{"compound": "Sc2Sr2O5", "space_group": "No. 123", "system": "-1% uniaxial strain along [100]", "method": "GGA-PBEsol", "E_strained − E_unstrained [meV atom⁻¹]": 0.044, "uniaxial normal stress (compression negative) [GPa]": -0.102}
{"compound": "MgCd3O", "space_group": "No. 221", "method": "HSE", "calculated E_g [eV]": 0.0}
{"compound": "GaCu2La", "space_group": "No. 194", "method": "GGA-PBEsol", "remark": "doubtful", "DOS within ~0.2 eV of E_F [states/eV per atom]": 0.818}
{"compound": "CoPt7", "space_group": "No. 225", "method": "HISS", "remark": "doubtful; without LO-TO splitting", "highest-frequency Γ mode without LO–TO splitting [cm^-1]": 210}